Computed values

the cesium zinc arsenide CsZnAs (C2/m, #12) was studied in r2SCAN, where its lowest Γ-point phonon frequency excluding acoustic modes (imaginary reported as negative) equals 32.91 cm⁻¹, its ε∞ (isotropic average) equals 6.301 and its long-wavelength index of refraction (isotropic average) equals 2.510. Within PET-MAD-S 1.6+D3(BJ) (machine-learned potential), CdAt2 (R-3m, #166) (at 1.5 GPa) is found to have a lowest Γ-point phonon frequency excluding acoustic modes (imaginary reported as negative) of 45.15 cm⁻¹. the Hf-Ta-Au compound Hf2TaAu (P4/mmm, #123) was studied in r2SCAN, where its lowest Γ-point phonon frequency excluding acoustic modes (imaginary reported as negative) equals 84.51 cm⁻¹. Within r2SCAN, the cadmium silver chloride CdAgCl3 (P-31m, #162) is found to have a lowest Γ-point phonon frequency excluding acoustic modes (imaginary reported as negative) of 21.76 cm⁻¹, an ε∞ (isotropic average) of 3.557, a long-wavelength index of refraction (isotropic average) of 1.886 and a signed birefringence (nε − nω) of -0.121. Ca3AuN (Pm-3m) (-2.4% uniaxial strain along [001]) was studied in optB88-vdW, where its lowest Γ-point phonon frequency excluding acoustic modes (imaginary reported as negative) equals 74.02 cm⁻¹. Within SevenNet-0 (machine-learned potential), Sn3Ge4C (P3m1) (remark: doubtful: it relaxed to a cell whose proportions differ from the given one's by over 8%) is found to have a lowest Γ-point phonon frequency excluding acoustic modes (imaginary reported as negative) of 14.01 cm⁻¹. NiAs-type aluminium arsenide (+2.4% biaxial strain in the (0001) plane, other dimensions held) was studied in r2SCAN, where its lowest Γ-point phonon frequency excluding acoustic modes (imaginary reported as negative) equals 131.0 cm⁻¹. Within HSE12, the Hf-Rh-Fe compound HfRh2Fe (P4/mmm, #123) (remark: not the ground state; doubtful: the cell isn't fully relaxed) is found to have a lowest Γ-point phonon frequency excluding acoustic modes (imaginary reported as negative) of 132.3 cm⁻¹.